crystal & space group & case & theory & remark & result \\
\hline
TiMnInS3 & Cmcm & neutral In on the Ti site (In_Ti), 36-atom host supercell & PBEsol+DMFT & not the ground state & max. long-lived d moment (PM state) 3.303 μ_B; maximum instantaneous local moment of a d shell 3.516 μ_B \\
C15 TaCo2 & Fd-3m & Nb substituting for Co, 1 in 16 & PBEsol+DMFT & - & max. long-lived d moment (PM state) 0.293 μ_B; maximum instantaneous local moment of a d shell 1.726 μ_B \\
Cu3Ru2NiCo & Imm2 & - & PBEsol+DMFT & - & max. long-lived d moment (PM state) 0.635 μ_B; maximum instantaneous local moment of a d shell 1.590 μ_B; effective mass enhancement 1.573 \\
Co2CaAs2 & P4/nmm & - & PBEsol+DMFT & - & max. long-lived d moment (PM state) 0.375 μ_B; maximum instantaneous local moment of a d shell 1.456 μ_B; effective mass enhancement 1.513 \\
VOBr2 & Immm & - & PBEsol+DMFT & - & max. long-lived d moment (PM state) 1.074 μ_B; maximum instantaneous local moment of a d shell 1.690 μ_B \\
Al2CuPt2FeTi2 & P-4m2 & - & PBEsol+DMFT & - & max. long-lived d moment (PM state) 1.455 μ_B; maximum instantaneous local moment of a d shell 2.063 μ_B \\
C15 Fe2Hf & - & Ta atom occupying a Hf lattice site (Ta_Hf), x_Ta = 25% & PBEsol+DMFT & - & max. long-lived d moment (PM state) 0.933 μ_B; maximum instantaneous local moment of a d shell 2.023 μ_B \\
cubic perovskite NbBaO3 & - & - & PBEsol+DMFT & - & max. long-lived d moment (PM state) 0.196 μ_B; maximum instantaneous local moment of a d shell 1.488 μ_B \\
La2FeCoO6 & R-3 & - & PBEsol+DMFT & - & max. long-lived d moment (PM state) 4.519 μ_B; maximum instantaneous local moment of a d shell 4.575 μ_B \\
IrFeB(0 1 0) & Fdd2 & d_slab = 9.7 Å & PBEsol+DMFT & - & max. long-lived d moment (PM state) 2.522 μ_B; maximum instantaneous local moment of a d shell 2.758 μ_B \\
Ni5Fe4 & I4/mmm & - & PBEsol+DMFT & - & max. long-lived d moment (PM state) 2.285 μ_B; maximum instantaneous local moment of a d shell 2.617 μ_B \\
Fe5Si(0 1 0) & Cmmm & d_slab = 5.9 Å & PBEsol+DMFT & - & max. long-lived d moment (PM state) 2.156 μ_B; maximum instantaneous local moment of a d shell 2.527 μ_B \\
Nb3Ta5C2N2 & P3m1 & - & PBEsol+DMFT & - & max. long-lived d moment (PM state) 0.050 μ_B; maximum instantaneous local moment of a d shell 1.689 μ_B \\
Al6CuRu7 & P4/mmm & - & PBEsol+DMFT & - & max. long-lived d moment (PM state) 0.302 μ_B; maximum instantaneous local moment of a d shell 1.521 μ_B \\
D022 VPd3 & I4/mmm & Pb substituting for Pd (site 1 of 2), 1 in 24 & PBEsol+DMFT & - & max. long-lived d moment (PM state) 1.421 μ_B; maximum instantaneous local moment of a d shell 2.358 μ_B \\
CrPS3Te & - & Zn atom occupying a Cr lattice site (Zn_Cr) in a sheet, 1 of 6 replaced & PBEsol+DMFT & - & max. long-lived d moment (PM state) 3.139 μ_B; maximum instantaneous local moment of a d shell 3.360 μ_B \\